First-principles data

optB88-vdW gives GaAl<sub>5</sub> (#187) (remark: doubtful) a density of states within about 0.2 eV of the Fermi level of 0.374 states/eV per atom.
HISS predicts that Sc<sub>2</sub>AsSe (#166) has a density of states within about 0.2 eV of the Fermi level of 0.323 states/eV per atom and a mean Fermi velocity of 7.036 10⁵ m/s.
HSE06 gives Hf<sub>5</sub>Se<sub>4</sub> (110) (#87) (7.3 Å thin film) (remark: doubtful) a density of states within about 0.2 eV of the Fermi level of 0.255 states/eV per atom.
SG4 gives Sc<sub>2</sub>ZrAl<sub>6</sub> (10-10) (#191) (6.6 Å thin film) a density of states within about 0.2 eV of the Fermi level of 0.625 states/eV per atom.
BLYP gives CsCl-type RhZn (110) (18.9 Å thin film) (remark: doubtful: the k-mesh, or the interpolation on it, may be too coarse) a density of states within about 0.2 eV of the Fermi level of 0.720 states/eV per atom.
r2SCAN predicts that the (100) surface of Ru5Rh (C2/m) (9.4 Å film) has a density of states within about 0.2 eV of the Fermi level of 1.186 states/eV per atom.
HSE06 gives Hf<sub>2</sub>O (#58) a density of states within about 0.2 eV of the Fermi level of 0.206 states/eV per atom.
PBEsol predicts that Cu<sub>6</sub>Zn<sub>5</sub>Al (010) (#65) (12.6 Å thin film) has a density of states within about 0.2 eV of the Fermi level of 0.296 states/eV per atom.